Compound  System  Theory  Remark  Zero-point vibrational energy (ZPVE) correction to the barrier height, measured from the adsorbed state [eV]  Zero-point vibrational energy (ZPVE) correction to the TS energy, relative to the separated reactants [eV]  ΔZPE_ads before reaction [eV]
clean Si(001)-(2×1) with rebonded SB steps  reaction SiH3Cl(g) → SiH2Cl* + H* (dissociative adsorption) at two neighbouring rebonded atoms at a step's foot (bare Si and bare Si), 4.73 nm² supercell  r2SCAN+rVV10  the steps were kept buckled, though a level form with spins is lower in some methods  -0.02  -0.02  0.00